Formula & Space group & System & Functional & Remark & Result \\
\hline
HfN$_3$TiZr & P-3m1 & P-3m1 chemical order, 33% hetero-pairs & DFT (PBEsol) & - & density of states within about 0.4 eV of the Fermi level 0.335 states/eV per atom; energy relative to the P3m1 order 0.736 meV/atom \\
NbS$_5$SeW$_2$ & - & freestanding sheet, uniaxial Δa/a$_0$ = +1.5%, with a the shortest lattice vector & rev-vdW-DF2 & - & calculated band gap 0.0 eV \\
Al$_4$C$_5$HfZr & R3m & -1% isotropic strain within the (11-20) plane & DFT (PBE) & - & density of states within about 0.4 eV of the Fermi level 0.154 states/eV per atom; energy relative to the unstrained cell 3.055 meV/atom; mean in-plane stress, positive in tension -4.111 GPa \\
CaCl$_3$Tl & Pm-3m & - & DFT (PBE) & - & volume 31 Å³/atom \\
AlGa$_2$N$_5$Sc$_2$ & R-3m & - & MACE-MPA-0 (machine-learned potential) & - & volume 10 Å³/atom \\
AlLiTe$_2$ & I-42d & - & DFT (PBEsol) & - & hole mass (harmonic mean over directions) 0.395 m_e \\
Se$_4$TiZr & P-4m2 & at p = 2 GPa & PBE+D3(BJ) & doubtful & density of states within about 0.2 eV of the Fermi level 0.113 states/eV per atom \\
Pb$_4$S$_2$SeTe & C2/m & - & DFT-LDA & - & volume 28 Å³/atom \\
As$_2$HgO$_6$ & P-31m & (0001) in-plane biaxial strain of +2.25%, no out-of-plane cell relaxation & DFT (PBE) & - & calculated smallest direct gap 0.674 eV \\
CsF$_6$Mg$_2$Rb & P4/mmm & - & PET-MAD-S 1.6 (machine-learned potential) & - & bulk modulus 74 GPa \\
AlAs$_2$Ga$_2$Sb & I-4m2 & -0.5% isotropic strain within the (001) plane & DFT (PBEsol) & - & energy relative to the unstrained cell 0.398 meV/atom; mean in-plane stress, positive in tension -0.509 GPa \\
GeO$_4$Si & Cmmm & - & HSE03 & - & calculated band gap 4.8 eV \\
GeSiCSn & Pmm2 & - & DFT-LDA & - & density of states within about 0.2 eV of the Fermi level 0.291 states/eV per atom; mean Fermi velocity 7.943 10⁵ m/s \\
Mg$_2$O$_3$Zn & C2/m & - & MACE-MPA-0 (machine-learned potential) & - & energy of formation -2.4 eV/atom \\
IPPbSr & Pmm2 & cell parameters taken from BaPbPI & PBE+D3(BJ) & doubtful: the gap is so narrow that the bands may be crossed or inverted & calculated smallest direct gap 1.067 eV \\
BiCoO$_6$Sc$_2$ & Cc & - & PBE+U & - & net moment 0.0 μB/atom \\